{"compound": "monoclinic HfO2", "space_group": "P21/c", "system": "Nb on Hf's site next to a vacancy of O, charge -3, spin 1, on the O site with 3 Hf at a mean 2.08 Å, about C1 symmetry, nucleus: O with 3 Hf at 2.07 to 2.15 Å, 2.83 Å from the atom with the most spin", "method": "PBEsol on HSE06 geometries", "remark": "the ground state is unsure", "isotropic ¹⁷O hyperfine coupling a [MHz]": -7.08, "axial ¹⁷O hyperfine coupling b (A∥ = a + 2b) [MHz]": -1.19, "quadrupole coupling eQVzz/h of ¹⁷O [MHz]": 1.40, "net spin on the atom (in its Voronoi cell) [electrons]": 0.028}
{"compound": "alpha-Al2O3", "space_group": "R-3c", "system": "Ge on Al's site next to Hf on Al's site, charge -1, spin 1/2, about C3 symmetry, nucleus: O with 3 Al at 1.81 to 1.91 Å and 1 Ge at 2.01 Å, 2.01 Å from the atom with the most spin, mean of 3 alike", "method": "PBEsol on HSE06 geometries", "isotropic ¹⁷O hyperfine coupling a [MHz]": -41.9, "axial ¹⁷O hyperfine coupling b (A∥ = a + 2b) [MHz]": -9.06, "quadrupole coupling eQVzz/h of ¹⁷O [MHz]": -1.79, "net spin on the atom (in its Voronoi cell) [electrons]": 0.062}
{"compound": "monoclinic ZrO2", "system": "Li atom occupying a Zr lattice site (Li_Zr), charge -2, spin 1/2, about C1 symmetry, nucleus: O with 3 Zr at 2.05 to 2.20 Å, 2.72 Å from the atom with the most spin", "method": "DD-PBE0 on HSE06 geometries", "remark": "this charge is never the stable one", "isotropic ¹⁷O hyperfine coupling a [MHz]": -9.74, "axial ¹⁷O hyperfine coupling b (A∥ = a + 2b) [MHz]": -7.98, "net spin on the atom (in its Voronoi cell) [electrons]": 0.045}